Crystal & System & Theory & Remark & Result \\
\hline
solute Ag atom at the [1-10] symmetric tilt CSL boundary Σ19(331) in FCC Cu & 1 solute atom per 1.11 nm² & DFT-r2SCAN & only its sign was checked against measurements & free-surface minus interface segregation energy per solute atom (Rice-Wang, negative = embrittling), with the most stable site on either fracture surface -0.42 eV; change in the Griffith work of interfacial separation due to the solute (most stable site on either fracture surface) -0.06 J/m^2 \\
S at the bcc Mo Σ13 (510)[001] symmetric tilt boundary & 1 solute atom per 0.76 nm² & DFT-r2SCAN & only its sign was checked against measurements & ΔW_sep per solute atom (Rice-Wang), as-cleaved solute site, negative for embrittlement -1.98 eV; change in the Griffith work of interfacial separation due to the solute (solute left at the site where cleavage finds it) -0.42 J/m^2 \\
W at the (20-21)[1-210] symmetric tilt grain boundary in hcp Ru & one solute atom per 0.72 nm² & DFT-PBEsol & only its sign in r2SCAN was checked against measurements & ΔW_sep per solute atom (Rice-Wang), as-cleaved solute site, negative for embrittlement 0.31 eV \\